Computed values

compound & symmetry & case & functional & remark & result \\
\hline
PbNi3 & P6_3/mmc & - & HSE06 & - & volume 13.2 Å³/atom \\
GeSb2S4 & R-3m & -1% biaxial strain in the (0001) plane & mBEEF & - & calculated smallest direct gap 0.753 eV \\
YLuO4 & Cm & - & PBEsol & doubtful & mean electron mass 4.26 m_e \\
PtK2F4Cl2 & I4/mmm & - & r2SCAN-L & - & energy of formation -1.95 eV/atom \\
Ca3SeO6 & R-3 & - & PBEsol & - & elastic Debye temperature 546.1 K \\
InAu3 & Pmmn & -3% uniaxial strain along [001] & PBEsol & - & calculated band gap 0.00 eV \\
wolframite-type scandium orthotantalate & - & +0.75% biaxial strain in the (010) plane & HSE12s & without LO-TO splitting & top optical phonon 851 cm-1 \\
reidite (ZrSiO4) & I41/a & at 10 GPa & DD-RSH-CAM & - & calculated smallest direct gap 7.808 eV \\
NbTiCN & P4mm & - & MACE-MPA-0 (machine-learned potential) & - & energy of formation -1.07 eV/atom \\
ZrAgAl & P-6m2 & +1.5% uniaxial strain along [0001], other dimensions held & r2SCAN & without LO-TO splitting & top optical phonon 308 cm-1 \\
MgCsRbBrCl3 & I4mm & - & DD-r2SCANH & - & calculated band gap 7.86 eV \\
ordered Sn0.25Ge0.5Si0.25Se2 & P-4 & - & r2SCAN & - & bulk modulus 19 GPa \\
Zn2CuTa3 & P4/mmm & - & MACE-MPA-0 (machine-learned potential) & - & lowest optical phonon at the zone centre (negative if imaginary) 66.80 cm⁻¹ \\
ordered Ba0.5Ca0.5NiSi & P4mm & - & PBEsol & - & density of states within about 0.2 eV of the Fermi level 0.713 states/eV per atom; shear modulus (Hill average) 21.42 GPa; Young's modulus (Hill average) 51.22 GPa; elastic constant C11 103.1 GPa; elastic constant C12 2.88 GPa; elastic constant C13 20.22 GPa \\
RuMn4Ta & F-43m & - & PBEsol & - & lowest optical phonon at the zone centre (negative if imaginary) 110.2 cm⁻¹ \\
GaZnZrHf & F222 & - & HISS & - & volume 18.3 Å³/atom \\
ZnLuAsO & R-3m & - & r2SCAN+D3(BJ) & - & volume 16.4 Å³/atom \\
V2InLuO8 & I-4 & - & PBEsol & - & lattice constant a 4.925 Å; lattice constant c 10.93 Å; density 6.508 g/cm³; mean distance to the nearest neighbour 1.816 Å \\
CuNi2PdSc4 & R-3m & +1% biaxial strain in the (10-10) plane & vdW-DF-C09 & - & density of states within about 0.2 eV of the Fermi level 0.664 states/eV per atom; energy relative to the unstrained cell 1.895 meV/atom; mean in-plane stress, positive in tension 1.948 GPa \\
HfSb2 & P4/nmm & +2.25% shear strain between [110] and [001] & PET-OMAD-S (machine-learned potential) & - & lowest optical phonon at the zone centre (negative if imaginary) 67.97 cm⁻¹ \\
ordered Ga0.75Al0.25Sb & P-4m2 & - & r2SCAN & without LO-TO splitting & top optical phonon 334 cm-1 \\
PbMgP2 & I-42d & on the lattice of MgGeP2 & HSE06 & - & calculated smallest direct gap 1.729 eV \\
TiSn2Se6 & C2/m & - & r2SCAN+rVV10 & - & lowest optical phonon at the zone centre (negative if imaginary) -109.8 cm⁻¹ \\
Ga12Ru3Fe & Amm2 & - & PET-MAD-S 1.6 (machine-learned potential) & - & volume 17.1 Å³/atom \\
Mg4NaPAs2 & P4/mmm & - & mBJ & - & mean electron mass 0.47 m_e \\
AuZr & P4/nmm & - & MACE-MPA-0 (machine-learned potential) & - & lowest optical phonon at the zone centre (negative if imaginary) 85.24 cm⁻¹ \\
Rh2MgSi & Fm-3m & - & r2SCAN & - & electron-phonon coupling constant λ 0.144; electrons' mean free path at 300 K 39.11 nm \\
GaHf2C & R-3m & on the lattice of Ti2GaC & HSE06 & - & calculated band gap 0.00 eV \\
HfZrGe & P4/nmm & - & MACE-MPA-0 (machine-learned potential) & - & elastic constant C44 65.02 GPa; Poisson's ratio (Hill average) 0.270 \\
BiBa2Cs2Sb & P-4m2 & - & GAM & - & energy of formation -0.36 eV/atom \\
ordered ZnS0.5Se0.25Te0.25 & Cm & - & PBEsol & without LO-TO splitting & top optical phonon 294 cm-1 \\
Al2AuAg3La2Mg2 & C2 & - & r2SCAN & without LO-TO splitting & top optical phonon 271 cm-1 \\